DFT results

interstitial O in a stack of monoclinic HfO2(010) between W(110) electrodes with 5.6 more O per nm², 3.5 Å inside the electrode from interface 1, 9.4×10¹³ per cm² | DFT-PBEsol (remark: one site in one model) | Bader charge of the O atom -1.28 e
amorphous SiO2 with 4.1 OH/nm², H2O adsorbed on a full inhibitor layer of bis(dimethylamino)dimethylsilane (bound by SiMe2(NMe2)2 + H* → SiC4H12N* + C2H7N; 2.1 per nm²), 1.45 nm² cell | transition-state theory on r2SCAN+rVV10 (remark: this method missed its lab check on layers' densities and losses; one patch of a glass that a learned potential made; the slab has a lower form) | Arrhenius activation energy of molecular desorption at 250 °C 0.66 eV | log10 of the attempt frequency for molecular desorption in s⁻¹ at 250 °C 17.0 | log10 of the rate constant for non-dissociative desorption in s⁻¹ at 150 °C 9.2 | log10 of the rate constant for non-dissociative desorption in s⁻¹ at 250 °C 10.7 | log10 of the rate constant for non-dissociative desorption in s⁻¹ at 350 °C 11.7 | log10 of the rate constant for non-dissociative desorption in s⁻¹ at 450 °C 12.4
the gas-phase dissociative ionization e⁻ + NbCl → Nb + Cl⁺ + 2 e⁻ | ωB97M-V//ωB97X-D3(BJ) (remark: not checked against measurements) | 0 K thermochemical threshold energy 17.52 eV
rutile TiO2 with 2 Al for Ti and 1 O vacancy in 8 formula units, lowest arrangement found, (001) film at 0% biaxial strain, space group Cm | r2SCAN+rVV10 (remark: not checked against measurements) | effective number of nearest neighbors around Ti 5.4 | maximum atomic displacement of Ti relative to its ideal position 0.44 angstrom | maximum atomic displacement of O relative to its ideal position 0.28 angstrom
a-InGaZnO (In:Ga:Zn = 5:1:3), O atom (bonded to 2 In and 2 Zn; 3.48 Å from the defect) at interstitial H (charge -1; as a hydroxyl; nearest metals In at 2.4 Å, In at 2.6 Å, In at 2.6 Å, Ga at 2.7 Å and In at 3.0 Å) | LAK on r2SCAN geometries (remark: such values missed their lab check; a learned potential made the glass; the structure isn't a minimum in HSE06; it may ionize in a larger cell; metals trap two of the electrons, and in HSE06 such forms are almost never as stable as charge +1) | ¹⁷O C_Q 3.06 MHz
a-In-Zn-O (In:Zn = 2:1) containing an O_i defect, at a site where it rests at charge 0 as a peroxide ion, with O bonded to Zn at 2.02 Å, In at 2.31 Å, and O bonded to In at 2.12 Å, Zn at 2.15 Å, Zn at 2.16 Å | HISS (remark: a learned potential made the glass; not checked against measurements, and a related check on crystals missed; one site in one model) | (0/−2) thermodynamic transition level below the conduction band edge 0.98 eV | (0/−2) thermodynamic transition level above the valence band edge 1.76 eV
Ru(CH3C(CH)C(CH2)CH3)(ads) on Ru(10-15) | optB88-vdW//rev-vdW-DF2 (remark: the same calculation in rev-vdW-DF2 missed its lab check) | formation energy relative to Ru(s), CH4(g) and H2(g) 3.77 eV
wurtzite ZnO with 33.3% Mg on the cation sublattice, (0001) film at +3% biaxial strain, one quasi-random Zn32Mg16O48 cell | DFT-r2SCAN (remark: not checked against measurements) | c-axis longitudinal acoustic velocity with piezoelectric stiffening 6.10 km s⁻¹